Computed values

Formula & Space group & Case & Functional & Remark & Result & observed \\
\hline
Pt$_{5}$Yb & P6/mmm, No. 191 & - & TPSS & doubtful: the average over energy may be far from the value at the Fermi level itself, and can even change the other way & density of states within about 0.2 eV of the Fermi level 0.591 states/eV per atom & - \\
spinel GeNi$_{2}$O$_{4}$ & - & - & TASK & - & largest spin moment on one atom 1.675 μB & ordered moment = 2.2 μB (cubic, for Ni, 4.2 K) \\
BHf$_{4}$N$_{3}$ & Pm$\bar{3}$m, No. 221 & - & revTPSS & - & formation energy -1.63 eV/atom & - \\
Cr$_{2}$CuRh & P4/mmm, No. 123 & - & PBEsol & - & net magnetic moment 0.00 μB/atom & - \\
monoclinic Br$_{4}$C & - & pressure: 8 GPa & HSE06+D3(BJ) & - & lowest optical phonon at the zone centre (negative if imaginary) 30.35 cm⁻¹ & - \\
TaNb2VN4 & Pmm2 & +3% biaxial strain in the (001) plane & optB88-vdW & - & calculated band gap 0.00 eV & - \\
Cd$_{4}$HgSe$_{5}$ & I4/mmm, No. 139 & - & GAM & - & formation energy -0.22 eV/atom & - \\
cubic NaO$_{3}$Ta & - & - & HSE06 & - & calculated band gap 3.69 eV & NaO3Ta (perovskite): band gap = 4.0 eV (undoped photocatalyst) \\
AgIn$_{3}$Zr$_{4}$ & P4/mmm, No. 123 & - & r2SCAN+SOC & - & volume 21.4 Å³/atom & - \\
Nb3MoAl4 & Fmm2 & - & r²SCAN & - & density of states within about 0.4 eV of the Fermi level 0.648 states/eV per atom & - \\
BaCoO$_{8}$Se$_{2}$ & R$\bar{3}$, No. 148 & 120° spiral spin structure & B1WC & - & net magnetic moment 0.00 μB/atom & - \\
CGaMnV & P$\bar{6}$m2, No. 187 & - & PBEsol & - & formation energy -0.36 eV/atom & - \\
CSiTa$_{3}$ & Cmcm, No. 63 & - & r2SCAN+rVV10+SOC & - & calculated band gap 0.00 eV & - \\
A-La$_{2}$O$_{3}$ & - & applied [1$\bar{1}$00]–[0001] shear of +4.5% & PBEsol & doubtful & hole mass (harmonic mean over directions) 1.506 m_e & - \\
SnGe11 & C222 & - & SevenNet-0 (machine-learned potential) & - & volume 24.8 Å³/atom & - \\
Cd4SnSiO8 & P2/m & - & MACE-MPA-0 (machine-learned potential) & - & lowest optical phonon at the zone centre (negative if imaginary) -191.8 cm⁻¹ & - \\